DFT results

With r2SCAN, we obtain for O at the asymmetric 33.6° grain boundary (-2 -13 5)/(-3 -3 2) (Σ33) in bcc Mo (lowest arrangement found, 2.86 solute atoms per nm²) a min. O-Mo interatomic distance, d_min of 2.07 Å, a mean Bader charge on solute O of -1.23 e and an average Voronoi volume of the O solute atoms of 11.3 Å3.